DFT results

When Sn incorporated on the Sb sublattice (SnSb) in Bi4Sb2Te9 in P-1 (1 in 4) is calculated with r2SCAN+rVV10, the substitution energy is -0.1 eV. When Ga incorporated on the Ge sublattice (GaGe) in ordered Ge0.2Si0.8C in I-4 (1 in 4) is calculated with PBE+D3(BJ) (remark: doubtful: it includes the strain energy of another functional's geometry), the substitution energy is 1.2 eV. We ran DFT (PBEsol) on Bi incorporated on the Si sublattice (BiSi) in ordered CdGe0.5Si0.5O3 in R3 (1 in 4) and found that its substitution energy is 6.3 eV. When Ir incorporated on the Ru sublattice (IrRu) in Co3Ru in P63/mmc (1 in 6) is calculated with DFT (PBEsol), the substitution energy is -0.3 eV. When In incorporated on the Si sublattice (InSi) (site 1 of 2) in 6R-calcium disilicide in R-3m (1 in 16) is calculated with WC (remark: doubtful: it includes the strain energy of another functional's geometry), the substitution energy is 0.8 eV. When Nb substituting for Mo in WMoSSe3 in P3m1 (1 in 4) is calculated with DFT (PBE) (remark: doubtful: it includes the strain energy of another functional's geometry), the substitution energy is -0.6 eV. We ran DFT-LDA on Se incorporated on the P sublattice (SeP) (3-fold site) in Al5BN4P2 in P3m1 (1 in 8) and found that its substitution energy is 1.3 eV. We ran optB88-vdW on Ga incorporated on the Al sublattice (GaAl) (next to 9 Al and 5 Ru) in Ru2Al3 in I4/mmm (1 in 27) (remark: doubtful: it includes the strain energy of another functional's geometry) and found that its substitution energy is 0.7 eV. We ran rev-vdW-DF2 on As incorporated on the Se sublattice (AsSe) in PtSeTe in P3m1 (1 in 9) (remark: doubtful: it includes the strain energy of another functional's geometry) and found that its substitution energy is 0.2 eV. When Ga substituting for Ge (site 1 of 2) in Ge3Si3N8 in C2 (1 in 6) is calculated with RPBE (remark: doubtful: it includes the strain energy of another functional's geometry), the substitution energy is 0.2 eV. When Zr incorporated on the Sc sublattice (ZrSc) in half-Heusler ScPtSb (1 in 16) is calculated with r2SCAN+D3(BJ)-ATM, the substitution energy is 1.3 eV. When Ge incorporated on the As sublattice (GeAs) (site 2 of 3) in ordered Ga0.8Al0.2P0.4As0.6 in Cm (1 in 9) is calculated with PBEsol+D3 (remark: doubtful: it includes the strain energy of another functional's geometry), the substitution energy is 1.1 eV.